{"compound": "SnGe2N4", "space_group": "Pm", "method": "PBE", "calculated widest gap near the Fermi level [eV]": 0.858, "calculated gap between filled and empty levels [eV]": 0.858}
{"compound": "NiPd2Co", "space_group": "Pmm2, #25", "system": "(1 1 0) slab, film thickness 10.6 Å", "method": "RPBE", "work function [eV]": 4.8}
{"compound": "W2Si3C5", "space_group": "R3m, #160", "system": "substitutional In impurity at the Si site (site 2 of 3), substitution level 1/12", "method": "BLYP", "density of states within about 0.4 eV of the Fermi level [states/eV per atom]": 0.304}
{"compound": "AgAl", "space_group": "R-3m", "system": "neutral Ag-on-Al antisite, 32-atom cell, Ag-rich", "method": "PBEsol", "formation energy [eV]": -0.2}
{"compound": "low quartz (SiO2)", "system": "neutral Li interstitial defect, simulation box of 27 atoms", "method": "revPBE+D3(BJ)", "calculated widest gap near the Fermi level [eV]": 5.529, "calculated gap between filled and empty levels [eV]": 0.000, "expt.": "undoped SiO2 (quartz, P3121): band gap 9.0 eV (approximate)"}
{"compound": "CdZnO2", "space_group": "P3m1", "system": "neutral Cd vacancy, 36-atom cell", "method": "PBE", "mean outward shift of the defect site's first shell of neighbours [Å]": 0.072, "largest shift of a host atom [Å]": 0.278}
{"compound": "SrAl2Si2", "system": "(11-20) film, about 8 Å thick (on the ordered crystal's own axes), with Ca for the outermost Sr", "method": "PBE", "electron affinity [eV]": 3.6}
{"compound": "AlGa", "space_group": "Cm, #8", "system": "(0 1 0) slab, film thickness 4.5 Å", "method": "PBEsol", "calculated band gap [eV]": 0.0}
{"compound": "Cd3Mg", "system": "(0001)-oriented slab, t ≈ 10 Å, outermost Mg atoms replaced with Sc", "method": "PBE", "remark": "doubtful", "work function [eV]": 3.9}
{"compound": "InGaAlAs3", "system": "(10-10) film, about 7 Å thick (on the ordered crystal's own axes)", "method": "PBEsol", "electron affinity [eV]": 4.0}
{"compound": "FeSi-type RuSi", "space_group": "P213", "system": "neutral Si-on-Ru antisite, 32-atom cell", "method": "HSE06", "remark": "doubtful", "net spin moment of the cell [μB]": 1.998}
{"compound": "NbMoSe4", "space_group": "Cm", "method": "GFN1-xTB (tight binding)", "density of states within about 0.4 eV of the Fermi level [states/eV per atom]": 0.691}
{"compound": "WSSe", "system": "substitutional Cr impurity at the W site in a sheet, 25% Cr-doped", "method": "PBEsol", "remark": "doubtful", "ionization energy [eV]": 5.1}
{"compound": "Cu2WS2Se2", "space_group": "Fmm2", "system": "sheet, 1 layer", "method": "rev-vdW-DF2", "remark": "doubtful", "electron affinity [eV]": 4.2}
{"compound": "GaIn3N4", "space_group": "P-43m, #215", "method": "PET-OMat-S+D3(BJ) (machine-learned potential)", "volume [Å³/atom]": 15}
{"compound": "Re3S4Cl", "space_group": "P-1, #2", "system": "ultrathin sheet, number of layers: 2", "method": "PBE+D3(BJ)", "mean distance to the nearest neighbour [Å]": 2.377, "height between the outermost atoms [Å]": 15.88, "mean spacing of the layers [Å]": 7.983}
{"compound": "CaAl2Si2-type BaCd2As2", "space_group": "P-3m1", "system": "(10-11) surface, 10.6 Å film", "method": "PET-OMat-S (machine-learned potential)", "surface energy [J/m2]": 0.3}
{"compound": "h-Al2Ti", "system": "(1 0 0) slab, film thickness 3.9 Å", "method": "r2SCAN+D3(BJ)-ATM", "work function [eV]": 4.2}
{"compound": "C15 Zn2Hf", "system": "substitutional Zr impurity at the Hf site, substitution level 1/8", "method": "r2SCAN", "density of states within about 0.4 eV of the Fermi level [states/eV per atom]": 0.876}
{"compound": "Ni3Te2", "space_group": "P2_1/m, #11", "system": "(1 0 0) slab, film thickness 12.2 Å", "method": "WC", "remark": "doubtful: it includes the strain energy of another functional's geometry", "surface energy [J/m2]": 0.4}
{"compound": "Al2GaScO6", "space_group": "R3, #146", "method": "HSE06", "calculated widest gap near the Fermi level [eV]": 6.317, "calculated gap between filled and empty levels [eV]": 6.317}
{"compound": "GeSiN2O", "space_group": "Cm, #8", "method": "PBE", "lattice constant a [Å]": 5.688, "lattice constant b [Å]": 9.200, "lattice constant c [Å]": 5.047, "density [g/cm³]": 3.640, "mean distance to the nearest neighbour [Å]": 1.730, "β of the conventional cell [°]": 90.52}
{"compound": "Si3C", "space_group": "R3m, #160", "method": "PBEsol", "lattice constant a [Å]": 3.309, "lattice constant c [Å]": 17.98, "density [g/cm³]": 2.812, "mean distance to the nearest neighbour [Å]": 2.013, "shortest distance between two atoms [Å]": 1.906}
{"compound": "alpha-SnO", "space_group": "P4/nmm, #129", "system": "ultrathin sheet, number of layers: 4", "method": "PBE+D3", "ionization energy [eV]": 4.2, "expt.": "SnO (P4/nmm): ionisation energy 4.65 eV (film, p-type, measured in air, photoelectron spectroscopy in air)"}